According to RPBE, diffusion of the pair of substitutional Cl and a vacancy on Ni sites along the Σ5 (210)[001] symmetric tilt grain boundary in CsCl-type NiAl (remark: not checked against measurements) has a defect segregation energy, E_seg, from the NiAl bulk to the boundary (negative for attraction) of -1.52 eV. At the DFT-r2SCAN level, diffusion of the interstitial C along the coincidence interface of NiAl(110) with O-terminated α-quartz SiO2(0001) (commensurate 15:8 interface supercell, rotated 30°, SiO2 strained 2.9%/0.8%) (remark: this method missed its lab check; an idealized interface; some host atoms leave their sites in the lowest form) shows a defect segregation energy, E_seg, from the NiAl bulk to the boundary (negative for attraction) of -2.45 eV.